First-principles data

CuGe2As3(100) slab (space group Imm2), 4.0 Å thick layer
functional: DFT (LDA)
surface energy: 0.7 J/m²

Ag3Pd (space group P6_3/mmc), neutral Ag antisite on the Pd site, 24 atoms per supercell
functional: HLE17
density of states within about 0.4 eV of the Fermi level: 0.208 states/eV per atom

Cu6Pd (space group P4/mmm)
functional: DFT-r2SCAN
lattice constant a: 3.683 Å
lattice constant c: 6.698 Å
density: 8.913 g/cm³
mean distance to the nearest neighbour: 2.450 Å
mean distance from Cu to its 8 nearest neighbours: 2.526 Å

AlIrSc2 (space group P4/mmm)
functional: DFT-HSE06
calculated band gap: 0.0 eV

Sc2InS (space group R-3m)
functional: DFT-r2SCAN
volume: 21 Å³ per atom

LaSr2F8(001) slab (space group Immm), 18.2 Å thick layer
functional: vdW-DF3-opt2
work function: 6.5 eV

Zn4Au11Pt (space group R3m)
functional: TM
remark: doubtful
density of states within about 0.4 eV of the Fermi level: 0.346 states/eV per atom

filled β-Mn-type Pt2Mo3N(001) slab, 8.5 Å thick layer
functional: DFT-r2SCAN
work function: 4.6 eV